First-principles data

Q: What does HSE give for Sn2TiSiO6 (R3)?
A: The effective mass of electrons is 1.17 m0.

Task: estimate the GGA-PBEsol result for orthorhombic EuGe₄Ir₄Sr (Cmmm).
Answer: N(E) within ~0.4 eV of EF 0.866 states/eV per atom, electron spin polarization in an energy window around EF 65.16 %, shear modulus (VRH average) 77.27 GPa, VRH-averaged elastic modulus E 192.0 GPa, highest Γ-point phonon frequency of the simulation cell 262.7 cm-1 and highest spin moment of any atom 6.727 μB

Task: estimate the GGA-PBEsol result for hexagonal zirconium nitride (P6₃/mmc) (remark: without LO-TO splitting).
Answer: ω_max(Γ) 640 cm-1

Task: estimate the r²SCAN result for hexagonal AsGa₃P₂ (P6₃mc).
Answer: atomic volume 21 Å³/atom